Calculated properties

Formula & Method & Remark & Result \\
\hline
a-B$_{0.7}$Y$_{0.16}$Si$_{0.14}$O$_x$ & r2SCAN with HSE06's shift & a learned potential made the glass & calculated Tauc bandgap E$_g$ 6.81 eV; refractive index at 633 nm 1.605 \\
amorphous In51Zn31Ga9Sn9 oxide & r2SCAN+rVV10 & a learned potential made the glass & mass density (ρ) 6.423 g cm⁻³; Young's modulus of elasticity 114 GPa; average cation coordination 5.13; avg. bond length 2.087 angstrom; formation energy per atom (E$_{form}$) -1.74 eV per atom \\
a-Si$_{0.76}$B$_{0.13}$Y$_{0.11}$O$_x$ & DFT-r2SCAN & a learned potential made the glass & ε(0) 5.07 \\
a-In$_{0.52}$Ge$_{0.27}$Sn$_{0.13}$Ga$_{0.08}$O$_x$ & r2SCAN+rVV10 & a learned potential made the glass & mass density (ρ) 6.089 g cm⁻³; Young's modulus of elasticity 99.8 GPa; average cation coordination 5.27; avg. bond length 2.045 angstrom; formation energy per atom (E$_{form}$) -1.79 eV per atom \\
amorphous lanthanum yttrium aluminum oxynitride (La$_{0.54}$Y$_{0.24}$Al$_{0.22}$O$_{0.766}$N$_{0.49}$) & r2SCAN with HSE06's shift & a learned potential made the glass & calculated Tauc bandgap E$_g$ 3.06 eV; refractive index at 633 nm 2.279 \\
amorphous As46Se34S20 & r2SCAN+rVV10 & a learned potential made the glass & mass density (ρ) 4.035 g cm⁻³; Young's modulus of elasticity 16.3 GPa; average coordination number 2.47; avg. bond length 2.389 angstrom; formation energy per atom (E$_{form}$) -0.0308 eV per atom \\
amorphous aluminum silicon lanthanum oxynitride (Al$_{0.5}$Si$_{0.38}$La$_{0.12}$O$_{1.449}$N$_{0.161}$) & a learned potential & - & mass density (ρ) 3.245 g cm⁻³; total atom concentration 76.98 atoms/nm³; mean coordination of the cations 4.525 \\
amorphous Al34Sn32In20Ga14 oxide & r2SCAN+rVV10 & a learned potential made the glass & mass density (ρ) 5.421 g cm⁻³; Young's modulus of elasticity 127 GPa; average cation coordination 5.20; avg. bond length 1.980 angstrom; formation energy per atom (E$_{form}$) -2.24 eV per atom \\
a-Hf$_{0.54}$Ta$_{0.25}$Si$_{0.14}$Y$_{0.07}$O$_x$ & r2SCAN+rVV10 & a learned potential made the glass & mass density (ρ) 7.751 g cm⁻³; Young's modulus of elasticity 118 GPa; average cation coordination 5.85; avg. bond length 2.044 angstrom; formation energy per atom (E$_{form}$) -3.43 eV per atom \\
a-Se$_{0.72}$As$_{0.17}$In$_{0.11}$ & r2SCAN+rVV10 & a learned potential made the glass & mass density (ρ) 4.708 g cm⁻³; Young's modulus of elasticity 18.3 GPa; avg. bond length 2.519 angstrom; formation energy per atom (E$_{form}$) -0.140 eV per atom \\
amorphous Zr46Hf31Ta23 oxide & DFT-r2SCAN & a learned potential made the glass & ε(0) 21.1 \\
a-Ge$_{0.5}$Se$_{0.35}$Te$_{0.15}$ & r2SCAN+rVV10 & a learned potential made the glass & mass density (ρ) 5.024 g cm⁻³; Young's modulus of elasticity 30.4 GPa; average coordination number 3.02; avg. bond length 2.541 angstrom; formation energy per atom (E$_{form}$) -0.0619 eV per atom \\